Relaxed structures from a DFT study of the Al vacancy at the Al core of the 90° Shockley partial in AlAs (F-43m)

They can include metastable forms and reference structures, such as a clean host or a free molecule. Learned potentials proposed many of the starting structures, and made any amorphous part.

The defect in the dipole's cell (Al287As288, charge -3), relaxed in r2SCAN:
575
Lattice="19.6482 -19.728 0.0167 22.0094 19.728 -0.0284 0 0 16.0645" pbc="T T T"
As 22.674 -13.573 0.037
As 15.718 -13.547 0.034
Al 18.034 -12.728 0.032
Al 24.966 -12.734 0.044
As 10.997 -10.279 0.028
As 17.987 -10.259 0.022
As 24.905 -10.286 0.021
Al 27.209 -9.474 0.011
Al 13.321 -9.42 0.029
Al 20.308 -9.445 0.019
As 20.326 -6.981 0.008
As 27.19 -7.039 0.002
As 13.339 -6.932 0.028
Al 22.65 -6.157 0.006
Al 29.495 -6.241 0.003
Al 8.657 -6.103 0.021
Al 15.687 -6.128 0.018
As 29.497 -3.829 -0.005
As 15.775 -3.662 0.024
As 36.255 -3.709 0.022
As 8.63 -3.618 0.013
Al 3.859 -2.876 0.033
Al 18.142 -2.862 0.011
Al 31.74 -2.875 0.045
As 18.419 -0.408 0.037
As 38.286 -0.404 0.017
Al 20.793 0.419 0.017
Al 35.934 0.418 0.003
As 7.735 2.897 0.003
As 21.153 2.871 0.002
As 35.534 2.877 0.012
Al 30.757 3.538 0.026
Al 23.518 3.689 0.003
Al 37.848 3.71 0.012
As 30.691 6.057 0.014
As 16.694 6.161 -0.01
As 23.631 6.158 0
Al 19.003 6.991 -0.008
Al 25.982 6.955 0.007
Al 33.014 6.951 0.007
As 26.015 9.435 0.003
As 12.161 9.473 -0.015
As 19.046 9.453 -0.002
Al 14.462 10.274 -0.003
Al 21.357 10.278 -0.002
Al 28.348 10.264 0.009
As 14.427 12.708 0.009
As 21.329 12.74 0.001
As 28.341 12.751 0
Al 16.704 13.57 0.001
Al 23.642 13.56 0
As 23.553 16.022 0.003
Al 18.88 16.863 0.002
As 20.511 -16.853 0.053
Al 22.81 -16.033 0.057
As 31.39 -0.483 0.103
As 3.57 -0.419 0.113
Al 1.216 0.42 0.068
Al 8.389 0.501 0.065
Al 9.991 3.786 0.061
Al 24.384 0.386 1.942
As 19.205 -13.56 2.04
As 26.134 -13.574 2.037
Al 14.529 -12.73 2.043
Al 21.512 -12.745 2.037
As 14.497 -10.25 2.035
As 21.456 -10.287 2.025
As 28.358 -10.279 2.019
Al 23.762 -9.464 2.025
Al 30.66 -9.465 2.01
Al 9.828 -9.437 2.038
Al 16.824 -9.43 2.032
As 16.844 -6.959 2.028
As 23.761 -7.015 2.013
As 30.633 -7.043 2.011
As 9.832 -6.938 2.034
Al 19.183 -6.151 2.018
Al 26.071 -6.204 2.01
Al 32.92 -6.201 2.025
Al 12.151 -6.038 2.015
As 26.124 -3.769 2.002
As 32.857 -3.776 2.033
As 5.085 -3.68 2.039
As 19.291 -3.689 2.014
As 12.155 -3.529 1.991
Al 28.432 -2.965 2.016
Al 21.641 -2.861 2
Al 35.098 -2.873 2.032
Al 7.421 -2.828 2.043
Al 14.554 -2.802 1.999
As 21.971 -0.412 1.985
As 34.88 -0.418 2.027
As 14.712 -0.336 1.951
Al 17.175 0.441 1.981
Al 39.387 0.432 2.03
As 10.981 2.711 1.985
As 24.699 2.847 1.984
As 32.004 2.78 2.04
As 4.344 2.863 2.042
As 17.65 2.871 1.992
Al 27.114 3.596 1.992
Al 6.633 3.696 2.031
Al 19.996 3.698 1.993
Al 34.313 3.672 2.029
Al 13.092 3.811 1.988
As 27.156 6.093 1.996
As 13.287 6.244 1.994
As 20.141 6.162 1.999
As 34.221 6.151 2.015
Al 29.511 6.901 2.018
Al 8.77 7.009 2.007
Al 15.586 7.016 1.998
Al 22.471 6.984 2.001
As 29.519 9.405 2.012
As 15.607 9.46 2.004
As 22.516 9.453 2.005
Al 17.901 10.292 2.004
Al 24.844 10.27 2.006
As 17.862 12.744 2.007
As 24.827 12.743 2.008
Al 20.158 13.569 2.006
Al 27.153 13.574 2.009
As 20.056 16.026 2.008
Al 22.35 16.85 2.007
As 22.082 19.31 2.023
As 17.03 -16.839 2.053
Al 19.337 -16.023 2.053
As 28.83 -0.591 2.078
As 7.266 -0.359 2.094
Al 32.499 0.309 2.054
Al 4.807 0.427 2.066
Al 13.586 0.555 3.95
Al 10.028 3.762 3.927
As 15.718 -13.556 4.049
As 22.672 -13.577 4.043
Al 24.969 -12.752 4.033
Al 18.032 -12.737 4.046
As 10.992 -10.297 4.044
As 17.989 -10.27 4.035
As 24.905 -10.301 4.029
Al 20.307 -9.454 4.031
Al 27.203 -9.474 4.021
Al 13.31 -9.417 4.035
As 20.327 -6.993 4.021
As 27.184 -7.043 4.018
As 13.319 -6.918 4.022
Al 29.493 -6.259 4.026
Al 22.646 -6.163 4.019
Al 8.661 -6.1 4.049
Al 15.669 -6.111 4.025
As 29.479 -3.859 4.025
As 22.748 -3.708 4.009
As 36.262 -3.707 4.036
As 15.734 -3.632 4.014
Al 3.84 -2.885 4.039
Al 18.117 -2.852 4.004
Al 25.078 -2.88 4.012
Al 31.725 -2.945 4.041
As 31.436 -0.543 4.041
As 3.581 -0.423 4.022
As 18.365 -0.395 3.969
As 25.393 -0.437 4
As 38.298 -0.404 4.044
Al 1.219 0.418 4.038
Al 20.774 0.419 3.963
Al 35.945 0.417 4.043
As 28.259 2.771 4.012
As 14.226 2.948 3.99
As 21.153 2.867 3.983
As 35.532 2.874 4.041
Al 30.707 3.497 4.035
Al 16.555 3.716 4.002
Al 23.522 3.676 3.981
Al 37.844 3.704 4.035
As 30.676 6.027 4.025
As 23.633 6.149 3.997
As 9.906 6.209 4.025
As 16.699 6.174 4.009
Al 25.983 6.949 3.994
Al 33.002 6.929 4.024
Al 19.01 6.996 4.008
Al 12.174 7.065 3.998
As 26.015 9.432 4.006
As 12.16 9.49 4.006
As 19.045 9.457 4.011
Al 14.464 10.282 4.008
Al 21.355 10.279 4.012
Al 28.349 10.259 4.015
As 14.429 12.714 4.011
As 21.323 12.741 4.015
As 28.344 12.751 4.017
Al 16.707 13.573 4.016
Al 23.634 13.557 4.013
As 23.538 16.02 4.015
Al 18.887 16.864 4.019
As 20.514 -16.856 4.057
Al 22.813 -16.035 4.052
As 8.654 -3.604 4.06
Al 11.019 -2.716 4.071
Al 27.793 0.3 4.062
Al 8.433 0.521 4.092
As 7.762 2.9 4.065
As 11.084 -0.228 4.23
As 26.111 -13.561 6.047
Al 21.508 -12.748 6.048
As 14.49 -10.272 6.035
As 21.454 -10.288 6.04
As 28.349 -10.27 6.03
Al 23.761 -9.458 6.029
Al 30.655 -9.469 6.034
Al 16.817 -9.446 6.037
As 16.841 -6.974 6.018
As 23.766 -7.006 6.027
As 30.635 -7.049 6.035
Al 19.176 -6.16 6.021
Al 26.076 -6.185 6.022
Al 32.927 -6.224 6.04
As 32.868 -3.806 6.034
As 19.278 -3.698 6
As 26.144 -3.745 6.023
Al 7.347 -2.859 6.048
Al 21.621 -2.87 6.004
Al 28.448 -2.894 6.016
Al 35.096 -2.871 6.041
Al 14.583 -2.793 6.041
As 28.911 -0.524 6.03
As 7.065 -0.394 5.988
As 21.89 -0.416 5.973
As 34.833 -0.42 6.029
As 14.8 -0.316 5.974
Al 4.696 0.416 6.019
Al 17.245 0.447 5.986
Al 24.247 0.411 5.971
As 4.307 2.862 6.045
As 17.7 2.881 5.995
As 24.659 2.86 5.995
Al 27.059 3.645 5.984
Al 6.584 3.715 6.049
Al 20.034 3.699 5.995
Al 13.276 3.855 6.039
As 27.131 6.124 6.008
As 34.204 6.125 6.035
As 20.158 6.165 6.01
As 13.305 6.278 6.014
Al 29.493 6.903 6.015
Al 8.743 7.022 6.009
Al 15.61 7.044 6.02
Al 22.485 6.979 6.007
As 22.516 9.447 6.016
As 29.51 9.401 6.022
As 15.612 9.484 6.022
Al 17.91 10.302 6.02
Al 24.841 10.255 6.015
As 24.809 12.726 6.02
As 17.865 12.751 6.024
Al 27.131 13.546 6.022
Al 20.161 13.576 6.025
As 20.06 16.032 6.029
Al 22.355 16.855 6.027
As 22.116 19.318 6.031
As 17.021 -16.848 6.075
Al 19.329 -16.031 6.064
As 19.201 -13.567 6.055
Al 14.516 -12.753 6.052
Al 9.824 -9.46 6.053
As 9.829 -6.964 6.056
Al 12.163 -6.098 6.05
As 5.032 -3.712 6.053
As 12.191 -3.599 6.066
Al 32.41 0.329 6.067
Al 39.397 0.423 6.059
As 31.949 2.783 6.075
As 11.023 2.974 6.083
Al 34.288 3.641 6.055
Al 11.361 0.581 6.537
Al 27.693 0.349 7.896
Al 24.948 -12.723 8.04
As 17.977 -10.278 8.049
As 24.899 -10.276 8.038
Al 13.316 -9.469 8.048
Al 20.299 -9.457 8.046
Al 27.2 -9.455 8.031
As 13.352 -6.988 8.026
As 20.314 -6.992 8.035
As 27.19 -7.022 8.031
Al 15.688 -6.15 8.027
Al 22.636 -6.164 8.031
Al 29.499 -6.237 8.037
As 29.506 -3.82 8.02
As 15.794 -3.678 8.001
As 22.724 -3.705 8.022
Al 10.835 -2.914 8.045
Al 18.156 -2.864 8.011
Al 25.051 -2.871 8.01
As 18.451 -0.412 7.954
As 25.313 -0.42 7.997
Al 20.798 0.425 7.982
As 28.184 2.805 8.005
As 21.163 2.873 8.008
As 14.415 3.062 8.031
Al 30.616 3.541 8.042
Al 23.517 3.688 8.006
Al 16.703 3.793 8.025
As 30.645 6.051 8.035
As 16.755 6.234 8.026
As 23.628 6.154 8.021
As 9.868 6.254 8.032
Al 25.972 6.949 8.021
Al 32.986 6.909 8.044
Al 12.171 7.045 8.029
Al 19.057 7.031 8.025
As 25.995 9.42 8.029
As 12.162 9.469 8.022
As 19.066 9.483 8.028
Al 28.328 10.223 8.033
Al 14.461 10.285 8.034
Al 21.374 10.291 8.029
As 14.42 12.721 8.046
As 28.292 12.696 8.036
As 21.331 12.75 8.032
Al 16.703 13.572 8.032
Al 23.643 13.56 8.034
As 23.543 16.023 8.037
Al 18.874 16.863 8.036
As 20.498 -16.864 8.07
Al 22.786 -16.035 8.065
As 15.698 -13.576 8.065
As 22.663 -13.575 8.056
Al 18.018 -12.748 8.062
As 10.985 -10.315 8.066
Al 8.598 -6.192 8.064
As 8.505 -3.736 8.075
As 36.25 -3.714 8.052
Al 31.794 -3.023 8.081
Al 3.844 -2.879 8.07
As 3.612 -0.414 8.072
As 38.262 -0.409 8.056
Al 35.857 0.34 8.117
Al 1.24 0.412 8.066
Al 7.859 0.436 8.142
Al 13.881 0.687 8.075
As 35.499 2.818 8.061
As 7.668 2.896 8.079
Al 37.814 3.68 8.056
Al 9.911 3.827 8.054
As 10.055 -0.573 8.168
As 31.981 -0.635 8.229
Al 11.565 0.628 9.568
As 28.662 -0.472 9.947
As 28.34 -10.249 10.042
Al 30.657 -9.481 10.041
As 30.641 -7.067 10.031
As 16.834 -6.983 10.046
As 23.764 -6.999 10.041
Al 19.17 -6.162 10.044
Al 26.076 -6.178 10.035
Al 12.186 -6.135 10.018
As 12.261 -3.655 9.951
As 19.273 -3.695 10.034
As 26.136 -3.726 10.022
Al 21.615 -2.866 10.031
Al 28.455 -2.929 10.012
Al 14.661 -2.817 9.999
As 15.122 -0.379 9.951
As 21.869 -0.408 10.024
Al 17.438 0.434 9.996
Al 24.228 0.423 10.008
As 17.757 2.886 10.031
As 24.648 2.867 10.03
As 11.012 2.974 10.031
Al 27.045 3.647 10.025
Al 20.07 3.712 10.035
Al 6.498 3.764 10.047
Al 13.275 3.845 10.03
As 34.155 6.038 10.049
As 27.128 6.126 10.038
As 20.175 6.176 10.035
As 13.312 6.27 10.042
Al 29.488 6.908 10.05
Al 15.618 7.04 10.037
Al 22.496 6.989 10.038
Al 8.716 7.052 10.026
As 29.511 9.406 10.045
As 15.615 9.479 10.04
As 22.523 9.455 10.04
Al 17.912 10.302 10.039
Al 24.847 10.263 10.044
As 24.815 12.733 10.046
As 17.864 12.751 10.041
Al 20.161 13.574 10.041
As 20.055 16.028 10.042
Al 22.348 16.853 10.044
As 22.112 19.316 10.045
As 17.029 -16.854 10.08
Al 19.332 -16.03 10.081
As 19.201 -13.565 10.069
As 26.081 -13.522 10.052
Al 14.48 -12.8 10.073
Al 21.508 -12.746 10.066
As 14.476 -10.309 10.062
As 21.454 -10.284 10.055
Al 9.824 -9.452 10.074
Al 16.805 -9.462 10.058
Al 23.76 -9.454 10.05
As 9.835 -6.955 10.068
Al 32.924 -6.221 10.09
As 32.881 -3.799 10.127
As 5.045 -3.703 10.086
Al 7.358 -2.823 10.112
Al 35.121 -2.841 10.07
As 34.652 -0.461 10.065
Al 4.661 0.412 10.145
Al 39.396 0.414 10.055
As 31.76 2.725 10.086
As 4.253 2.858 10.068
Al 34.211 3.515 10.061
Al 27.136 13.557 10.05
Al 30.994 0.336 10.194
As 7.006 -0.37 10.269
As 11.898 -0.442 11.741
Al 27.631 0.376 11.944
As 13.339 -6.957 12.05
As 27.17 -7.046 12.045
Al 29.489 -6.314 12.032
As 29.469 -3.913 11.998
As 15.773 -3.654 12.042
As 22.727 -3.704 12.042
Al 18.146 -2.853 12.047
Al 25.056 -2.882 12.032
Al 11.2 -2.805 11.993
As 25.294 -0.425 12.034
Al 14.13 0.43 12.026
Al 35.894 0.366 11.98
As 14.336 2.897 12.015
Al 16.629 3.723 12.032
Al 9.861 3.831 12.04
As 16.727 6.179 12.04
As 9.87 6.263 12.013
Al 19.031 7.003 12.042
Al 12.166 7.058 12.041
As 12.158 9.482 12.04
As 19.053 9.462 12.046
Al 21.362 10.281 12.048
As 28.369 12.776 12.05
As 20.493 -16.859 12.098
Al 22.785 -16.032 12.104
As 15.707 -13.568 12.08
As 22.658 -13.574 12.081
Al 18.025 -12.743 12.077
Al 24.947 -12.736 12.078
As 10.991 -10.308 12.077
As 17.981 -10.274 12.068
As 24.891 -10.29 12.062
Al 20.303 -9.454 12.064
Al 27.19 -9.475 12.057
Al 13.317 -9.446 12.065
As 20.317 -6.99 12.055
Al 22.638 -6.164 12.051
Al 15.682 -6.132 12.053
Al 8.688 -6.044 12.074
As 36.267 -3.715 12.074
As 8.729 -3.518 12.078
Al 31.701 -3.02 12.135
Al 3.825 -2.882 12.09
As 3.541 -0.423 12.146
As 18.435 -0.399 12.077
As 38.286 -0.406 12.068
Al 1.198 0.414 12.103
Al 20.803 0.425 12.067
As 28.196 2.808 12.05
As 35.517 2.835 12.055
As 21.171 2.875 12.056
As 7.592 2.996 12.057
Al 30.637 3.57 12.095
Al 23.527 3.692 12.056
Al 37.83 3.688 12.051
As 30.649 6.071 12.077
As 23.641 6.163 12.051
Al 32.995 6.919 12.053
Al 25.988 6.964 12.056
As 26.025 9.446 12.053
Al 14.465 10.273 12.053
Al 28.361 10.278 12.054
As 14.434 12.703 12.069
As 21.323 12.741 12.051
Al 16.711 13.569 12.055
Al 23.633 13.555 12.053
As 23.528 16.016 12.055
Al 18.888 16.865 12.055
Al 8.138 0.606 12.305
As 31.182 -0.614 12.502
Al 10.479 0.623 13.386
As 28.887 -0.637 13.761
As 26.121 -3.76 14.038
Al 28.45 -3.048 14.009
As 34.86 -0.427 14.045
As 10.963 2.982 14.001
Al 13.229 3.786 13.999
As 13.293 6.226 14.032
Al 8.743 7.023 14.049
Al 15.592 7.014 14.044
As 17.025 -16.842 14.097
Al 19.332 -16.025 14.105
As 19.202 -13.561 14.09
As 26.099 -13.528 14.096
Al 14.53 -12.732 14.088
Al 21.51 -12.745 14.092
As 14.495 -10.252 14.082
As 21.453 -10.284 14.076
As 28.349 -10.268 14.061
Al 23.761 -9.463 14.075
Al 30.655 -9.467 14.065
Al 9.829 -9.437 14.081
Al 16.823 -9.432 14.076
As 16.841 -6.96 14.067
As 23.76 -7.01 14.06
As 30.631 -7.046 14.061
As 9.846 -6.937 14.076
Al 19.179 -6.151 14.065
Al 26.072 -6.205 14.058
Al 32.924 -6.22 14.087
Al 12.19 -6.104 14.069
As 32.862 -3.793 14.124
As 5.067 -3.696 14.078
As 19.281 -3.688 14.06
As 12.261 -3.625 14.068
Al 21.629 -2.863 14.061
Al 35.099 -2.883 14.074
Al 7.384 -2.804 14.084
Al 14.639 -2.82 14.07
As 21.922 -0.41 14.076
Al 17.303 0.434 14.105
Al 24.298 0.406 14.095
Al 39.396 0.428 14.076
As 31.994 2.818 14.066
As 4.29 2.865 14.098
As 17.693 2.875 14.06
As 24.671 2.861 14.066
Al 27.071 3.632 14.078
Al 20.026 3.703 14.06
Al 34.32 3.676 14.06
Al 6.552 3.757 14.1
As 27.143 6.118 14.068
As 20.155 6.167 14.054
As 34.22 6.153 14.062
Al 29.498 6.924 14.086
Al 22.482 6.986 14.056
As 29.517 9.422 14.066
As 15.61 9.457 14.056
As 22.52 9.452 14.056
Al 17.904 10.289 14.055
Al 24.847 10.266 14.059
As 17.865 12.74 14.061
As 24.824 12.736 14.057
Al 20.16 13.57 14.06
Al 27.147 13.567 14.054
As 20.059 16.026 14.063
Al 22.351 16.854 14.067
As 22.101 19.316 14.089
As 14.921 -0.365 14.173
Al 4.664 0.416 14.17
As 7 -0.38 14.256
Al 32.527 0.38 14.265
As 10.909 -0.243 15.713
Al 10.965 -2.706 15.989
As 25.581 -0.43 16.001
Al 28.144 0.297 16.011
Al 13.489 0.553 16.024
As 28.328 2.781 16.04
Al 16.539 3.701 16.048
As 9.891 6.227 16.047
Al 12.172 7.044 16.048
As 22.762 -3.696 16.059
Al 25.1 -2.854 16.056
As 14.206 2.929 16.052
